First-principles data

Within MACE-MPA-0 (machine-learned potential), SrRh<sub>2</sub>Ga<sub>2</sub> in P4/nmm is found to have an elastic modulus C<sub>44</sub> of 32.68 GPa, a ν (Hill average) of 0.351, a v<sub>L</sub> (polycrystal) of 4.002 km/s, a polycrystalline shear wave velocity of 1.916 km/s and a Debye characteristic temperature from elastic data of 238.1 K.

The (11-20) surface of TaNbC in P3m1 (6.2 Å thick layer) was studied in HSE06, where its work function equals 3.31 eV.

Within PBEsol, the (10-10) surface of FeGa<sub>2</sub>Al<sub>6</sub> in P-62m (12.1 Å thick layer) is found to have a specific surface energy of 1.02 J/m².

Within HSE06, a neutral Pd-site vacancy (V<sub>Pd</sub>) (site 2 of 3) in Sr<sub>2</sub>CaPd<sub>4</sub>In<sub>3</sub> in P-4m2 (supercell of 30 atoms) is found to have a density of states within about 0.4 eV of the Fermi energy of 0.459 states/eV per atom.